Calculated properties

With DFT-r2SCAN, we obtain for an extra Ge atom in amorphous Si3N4 (charge +1, mean over cells' lowest sites) (remark: this method missed its lab check; a learned potential made the glass; the guest binds to a flaw of the glass in some cells; charge or spin leaves the guest in some cells) a distance from Ge to its nearest atom of 1.97 Å.
Calculations on Ge on Zr's site at the I2 stacking fault on (0001) in Zr (space group P63/mmc) with DFT-r2SCAN yield a distance from Ge to its nearest atom (on the site nearest the fault plane) of 3.084 Å, a distance from Ge to its nearest atom (far from the fault) of 3.083 Å and a relaxation volume (far from the fault) of -12.2 Å³.
Calculations on Ge on Ir's site at the 1/2⟨110⟩ edge dislocation in Ir (space group Fm-3m) (Burgers vector 1/2⟨110⟩, line along ⟨112⟩, glide plane (111), one defect per 9.4 Å of line) with DFT-PBEsol yield a distance from Ge to its nearest atom (in the bulk) of 2.71 Å and a Löwdin charge of Ge (in the bulk) of -0.38 e.
With RPBE, we obtain for Ge on Ni's site at the 1/2⟨110⟩ edge dislocation in Ni (space group Fm-3m) (Burgers vector 1/2⟨110⟩, line along ⟨112⟩, glide plane (111), one defect per 8.7 Å of line) a distance from Ge to its nearest atom (at the core) of 2.42 Å, a Löwdin charge of Ge (at the core) of -0.76 e, a Hirshfeld moment of Ge (at the core) of 0.04 μB, a distance of its best site from the core's centre of 1.2 Å and an excess Voronoi volume of its best site in the clean core of 5.1 %.
Calculations on Ge on Si's site at the 30° Shockley partial in Si (space group Fd-3m) (Burgers vector 1/6⟨112⟩, line along ⟨110⟩, glide plane (111), core structure: glide set, with its core atoms paired along the line, one defect per 15.4 Å of line) with DFT-r2SCAN yield a distance from Ge to its nearest atom (at the core, charge 0) of 2.37 Å, a Löwdin charge of Ge (at the core, charge 0) of -0.08 e, a distance of its best site from the core's centre (charge 0) of 3.3 Å and an excess Voronoi volume of its best site in the clean core (charge 0) of 3.7 %.
With RPBE, we obtain for Ge_Co at the prismatic ⟨a⟩ edge dislocation in hexagonal Co (space group #194) (Burgers vector b = 1/3⟨11-20⟩, dislocation line ∥ [0001], glide plane (1-100), defect spacing along the line 8.2 Å) a distance from Ge to its nearest atom (in the bulk) of 2.54 Å, a Löwdin charge of Ge (in the bulk) of -0.81 e and a Hirshfeld moment of Ge (in the bulk) of 0.10 μB.
Calculations on germanium interstitial in amorphous SiO2 (for q = 0, averaged over cells with only the lowest-energy site of each counted) with DFT-r2SCAN (remark: this method missed its lab check; a learned potential made the glass) yield a distance from Ge to its nearest atom of 1.81 Å.